Computed values

Calculations on a neutral La monovacancy in Pt$_{2}$La$_{2}$Ca in P4/mbm, tetragonal (30-atom supercell, referenced to the pure elements) with GGA-PBEsol yield a formation energy of 2.71 eV.

Calculations on a film with its surfaces parallel to the (010) planes of NiIrCr (ca. 8 Å thick, in the ordered crystal's own setting) with GGA-PBEsol yield a work function of 5.31 eV.

With optB88-vdW, we obtain for a neutral Nb vacancy in NbAlC in P4/nmm (48-atom cell) a density of states within about 0.4 eV of the Fermi energy of 0.438 states/eV per atom.

With HSE06, we obtain for a neutral Mo monovacancy (next to 2 Mo, 2 Nb and 4 Ti) in Mo$_{5}$NbTi$_{2}$ in I4/mmm, tetragonal (32-site supercell) a density of states within about 0.4 eV of the Fermi energy of 0.851 states/eV per atom.

Calculations on a sheet of MgI2 in P3m1 (1 layer) with GAM (remark: doubtful: it includes the strain energy of another functional's geometry) yield a ΔE$_{f}$ of -0.87 eV/atom.

Calculations on ordered SnS$_{0.5}$Se$_{1.5}$ in R$\bar{3}$m, rhombohedral with HSE06+D3 yield a lattice parameter a of 7.540 Å, a c of 19.31 Å, a crystal density of 5.306 g/cm^3, an average nearest-neighbor distance ⟨d$_{NN}$⟩ of 2.643 Å and a mean interlayer d-spacing of 6.438 Å.

Calculations on the Co$_{5}$FeMn$_{6}$(001) surface in Immm, orthorhombic (thickness t = 11.9 Å) with HISS (remark: doubtful) yield a work function of 3.86 eV.

With HISS, we obtain for the (110) surface of TiPd in P4/mmm (9.9 Å film) (remark: doubtful: it includes the strain energy of another functional's geometry) a surface formation energy of 1.93 J/m^2.

Calculations on a neutral Pt monovacancy (11-fold site) in Ga$_{4}$Pt$_{6}$La in P$\bar{6}$m2, hexagonal (33-atom supercell, referenced to the pure elements) with r²SCAN yield a formation energy of 1.37 eV.

Calculations on a neutral Ti monovacancy in Ti$_{2}$HfMgO$_{7}$ in C2, monoclinic (33-site supercell) with HSE06 yield a mean outward relaxation of the nearest neighbours around the defect of 0.192 Å and a largest displacement of a host atom of 0.538 Å.

Calculations on substitutional Bi on the Mg site (site 2 of 2) in Mg$_{3}$V$_{2}$O$_{8}$ (magnesium orthovanadate) in Cmce, orthorhombic (1/6 substitution) with LDA (remark: doubtful: it includes the strain energy of another functional's geometry) yield a substitutional energy of 5.79 eV.

Calculations on the Mo$_{4}$VGe$_{3}$(101) surface in I4/mcm, tetragonal (thickness t = 4.3 Å) with PET-MAD-S 1.6 (machine-learned potential) yield a surface formation energy of 1.86 J/m^2.

Calculations on the AuPd$_{2}$(001) surface in C2/c, monoclinic (thickness t = 6.9 Å) with OFR2 (remark: doubtful: it includes the strain energy of another functional's geometry) yield a surface formation energy of 1.33 J/m^2.

Calculations on substitutional C on the N site (next to 4 Hf, 1 Mo and 1 Ti) in MoTiHf$_{2}$N$_{2}$ in Amm2, orthorhombic (1/8 substitution) with GGA-PBEsol yield a substitutional energy of 1.76 eV.

With r²SCAN, we obtain for the (100) surface of NbV6Mo2 in C2/m (9.1 Å film) an average nearest-neighbor distance ⟨d$_{NN}$⟩ of 2.514 Å, a vertical distance between the film's topmost and bottommost nuclei of 7.458 Å and a shortest interatomic contact of 2.378 Å.

With GGA-PBEsol, we obtain for AuRh$_{2}$Y$_{4}$ in R$\bar{3}$m, rhombohedral a C33 of 121.9 GPa, a C44 of 42.31 GPa, a VRH Poisson's ratio of 0.349, a longitudinal sound velocity v$_{l}$ (polycrystalline) of 4.057 km s⁻¹, a transverse sound velocity v$_{t}$ of the polycrystalline aggregate of 1.956 km s⁻¹ and a Debye temperature from elastic constants of 231.2 K.

Calculations on a neutral W vacancy (site 1 of 3) in TaNbW6 in P4/mmm (32-atom cell, from the pure elements) with r2SCAN+SOC yield a formation energy of 5.55 eV.

Calculations on a neutral Ga interstitial in AlGa$_{6}$InN$_{8}$ in F$\bar{4}$3m, cubic (32-site supercell) with MGGAC yield a calculated widest band gap in the vicinity of the Fermi level of 1.166 eV and a calculated E$_{gap}$ (HOMO-LUMO) of 0.000 eV.

With r²SCAN, we obtain for the Al$_{4}$CoRh$_{5}$(110) surface in P4/mmm, tetragonal (thickness t = 6.3 Å) a surface formation energy of 2.09 J/m^2.

With r²SCAN, we obtain for a neutral In monovacancy (site 1 of 3) in In$_{3}$Sc$_{3}$YN$_{7}$ in Cm, monoclinic (42-site supercell) (remark: doubtful: the moment doesn't fit the electron count, so bands are partly filled on this k-mesh) a total magnetic moment per cell of 2.852 μ_B and a maximum site-projected spin moment of 0.432 μ_B.

With HISS, we obtain for the CdCu$_{2}$SiS$_{4}$(100) surface in I$\bar{4}$2m, tetragonal (thickness t = 10.8 Å) a conduction band minimum below the vacuum level of 4.72 eV.

With HSE06, we obtain for substitutional Ti on the W site (site 1 of 4) in W$_{4}$Ta$_{2}$CN$_{5}$ in P3m1, trigonal (6.25% Ti-doped) a density of states within about 0.4 eV of the Fermi energy of 0.269 states/eV per atom.

With BEEF-vdW, we obtain for a neutral Al antisite on the Pt site in Al$_{3}$PtTi$_{2}$ in P6$_{3}$/mmc, hexagonal (36-site supercell) a density of states within about 0.4 eV of the Fermi energy of 0.867 states/eV per atom, a spin polarization near the Fermi level of -6.37 % and a maximum site-projected spin moment of 0.345 μ_B.

With HSEsol, we obtain for the L12 AgPt$_{3}$(311) surface (thickness t = 5.9 Å) a density of states within about 0.2 eV of the Fermi energy of 0.680 states/eV per atom.

With r²SCAN, we obtain for substitutional In on the Si site in Gd$_{2}$Si$_{2}$O$_{7}$ (gadolinium disilicate) in C2/m, monoclinic (1/6 substitution) a substitutional energy of 7.63 eV.

With r2SCAN+rVV10, we obtain for the NiVLaP$_{2}$(100) surface in I$\bar{4}$m2, tetragonal (thickness t = 7.6 Å) a magnetization M of 0.40 μ_B/atom.

With WC, we obtain for a neutral Nb vacancy in NbCoNiAl in F-43m (32-atom cell, from the pure elements) (remark: doubtful: it includes the strain energy of another functional's geometry) a formation energy of 1.34 eV.

With GGA-PBEsol, we obtain for AlAu$_{6}$MgBa$_{2}$ in R$\bar{3}$m, rhombohedral a density of states within about 0.4 eV of the Fermi energy of 0.409 states/eV per atom.

Calculations on substitutional Rh on the Lu site in LuTaO$_{4}$ (lutetium orthotantalate) in P2/c, monoclinic (1/4 substitution) with r2SCAN+D3(BJ) yield a calculated widest band gap in the vicinity of the Fermi level of 2.083 eV and a calculated E$_{gap}$ (HOMO-LUMO) of 2.083 eV.

With SOGGA, we obtain for a neutral In vacancy (site 2 of 2) in AgCuIn4 in Cccm (36-atom cell, from the pure elements) (remark: doubtful: it includes the strain energy of another functional's geometry) a formation energy of 1.10 eV.

Calculations on Au substituting for Rh (next to 2 Cu, 6 Mg and 6 Rh) in Mg5Rh6Cu in C2/m (1 in 12) with HSE06 yield a density of states within about 0.4 eV of the Fermi energy of 0.424 states/eV per atom.

With LDA, we obtain for the AuO(110) surface in P2$_{1}$/c, monoclinic (thickness t = 14.0 Å) a work function of 6.63 eV.